orthorhombic Rh$_3$Ni$_3$Ta$_2$ (Pmmm) by DFT-r2SCAN → incompressibility 261 GPa